Calculated properties

At the rev-vdW-DF2 level, an ordered monolayer of the alcohol C12H26O (R-OH → RO* + H*, R = dodecyl, H* on a surface anion) on adsorbate-free monoclinic WO3(001) surface (coverage 3.69 molecules nm⁻², 2 per surface cell) (remark: protons moved, so the layer isn't quite the equation's product) shows a number of gauche torsions along the tails, Ng of 0 per cell, a mean molecule–substrate bond count of 1 per molecule and a mean bond length between adsorbate O and surface W of 2.27 Å.
At the RPBE level, Mo (Im-3m) (under a constant hydrostatic pressure of 8 GPa, in tension along [111], other stresses relaxed, stress and strain counted from the hydrostatic state) (remark: not checked against measurements) shows an ideal tensile strength σ_ideal at the first Cauchy stress maximum of 32.4 GPa and a critical engineering strain εc at peak tensile stress of 22.5 %.
At the LAK with a full core hole on r2SCAN geometries level, an O atom (of a hydroxyl; neighbours In at 2.16 Å (which has 5 O), In at 2.33 Å (5 O), In at 2.34 Å (6 O); H at 0.967 Å; 0.97 Å from the defect) at interstitial H (charge +1; as a hydroxyl; nearest metals In at 2.7 Å, In at 2.7 Å, In at 2.7 Å, In at 2.8 Å and In at 2.9 Å) in amorphous In2O3 (1 eV broadening, energy scale calibrated to ZnO's measured peak) (remark: not checked against measurements; a learned potential made the glass) shows a peak absorption cross section at the oxygen K edge (1st peak out of 3) of 1.30 Mb, an oxygen K-edge photoabsorption cross section at peak 2 of 3 of 0.91 Mb and a photoabsorption cross-section σ at the 3rd of 3 O K-edge peaks of 0.43 Mb.
According to LAK on r2SCAN geometries, an O atom (bonded to 1 Ga and 2 Zn at 1.83 to 2.02 Å) in InGaZnO4 in the amorphous phase (quenched, defect-free, sample ID 8) (remark: such values missed their lab check; a learned potential made the glass) has a ¹⁷O QCC (C_Q) of 4.93 MHz.
At the HSE06-D3(BJ)//r2SCAN+rVV10 level, the reaction [C2H3O2]* + MoO2Br2 → Br* + [C2H3O2]MoO2Br at a full inhibitor layer of acetic acid (bound by AcOH + OH* → C2H3O2* + H2O; 3.4 per nm²) on amorphous SiO2 surface with an OH density of 4.1 nm⁻² (1.45 nm² supercell) (remark: not checked against measurements; a higher saddle may lie on the way; an unconfirmed saddle; one patch of a glass that a learned potential made; the slab has a lower form) shows an apparent barrier (transition state vs. separated reactants) of 0.93 eV and a surface reaction barrier starting from the adsorbed state of 1.86 eV.
According to ωB97M-V//ωB97X-D3(BJ), the gas-phase dissociative ionization e⁻ + Sn(CH2SiMe3)Cl3 → SnCl3 + CH2SiMe3⁺ (rearranged) + 2 e⁻ (remark: not checked against measurements) has a thermodynamic threshold (T = 0 K) of 9.37 eV.
At the HSE06 level, the N dopant at the O site of amorphous In-Ga-O with cation ratio In:Ga = 2:1 (on a fourfold-coordinated O site with Ga (1.87, 1.89 Å) and In (2.41, 2.47 Å) neighbors in the defect-free host) (remark: a learned potential made the glass; not checked against measurements, and a related check on crystals missed; the RPA puts such levels lower in energy; one site in one model) shows a (+/-) charge transition level below the CBM of 1.30 eV.
According to LDA, wurtzite GaN with La on 33.3% of the cation sites ((0001) film at 0% biaxial strain, one quasi-random Ga32La16N48 cell) (remark: not checked against measurements) has a c-axis longitudinal acoustic velocity with piezoelectric stiffening of 5.85 km/s.
According to r2SCAN-D4//ωB97X-D3(BJ), the gas-phase dissociative ionization e⁻ + GeH3(NHMe) → GeH2(NHMe)⁺ + H + 2 e⁻ (remark: not checked against measurements) has a thermodynamic threshold (T = 0 K) of 9.95 eV.
At the optB88-vdW//rev-vdW-DF2 level, Ru(dmpd) adsorbed on Ru(10-15) (dmpd: 2,4-dimethylpentadienyl) (remark: the same calculation in rev-vdW-DF2 missed its lab check) shows an E_f [reference phases: Ru(s), CH4(g), H2(g)] of 3.84 eV.
According to harmonic transition-state theory on optB88-vdW//rev-vdW-DF2, CHCHC(ads) → CCHC(ads) + H(ads) on Rh(111) at an O precoverage of 7.9 nm⁻² (surface cell area 1.01 nm²) (remark: the same calculation in rev-vdW-DF2 missed its lab check on clean surfaces' barriers; the layer rearranges into a higher form than its reference, and a lower one may exist; the search may have missed a lower arrangement of the layer) has a base-10 logarithm of the forward reaction rate constant in s⁻¹ at 200 °C of 2.5, a base-10 logarithm of the forward reaction rate constant in s⁻¹ at 300 °C of 4.3, a base-10 logarithm of the forward reaction rate constant in s⁻¹ at 400 °C of 5.6 and a log10 kb (s⁻¹ per site, unit coverages) at 300 °C of 10.2.
According to DD-r2SCAN, interstitial O in wurtzite GaN (P63mc) (net spin 1 μB at charge -1 and 0 μB at charge -2, in a metastable form at charge -2) (remark: one charge is never the lowest (negative U)) has a generalised configuration coordinate offset ΔQ between the -1 and -2 charge states of 3.02 amu^½ Å and a largest shift in atomic position between the relaxed -1 and -2 charge states of 0.44 Å.